DFT results

| formula | space group | system | functional | (+2/+1) double donor level above the valence band [eV] | (+2/+1) double donor level below the conduction band [eV] |
|---|---|---|---|---|---|
| 3C-SiC | F-43m, #216 | O substitutional on C | r²SCAN with HSE06 band edges | 1.93 | 0.30 |